Computed values

Ba1 O3 Pa1 in Pm-3m, cubic / GGA-PBEsol / bulk modulus 122 GPa
Ga5 In1 P6 in Cm, monoclinic / PET-OMat-S+D3(BJ) (machine-learned potential) / bulk modulus 78 GPa